Calculated properties

According to rev-vdW-DF2, WMoTe4 (P-6m2) has a lattice constant a of 3.549 Å, a lattice constant c of 14.10 Å, a density of 8.527 g/cm³ and a mean distance to the nearest neighbour of 2.741 Å.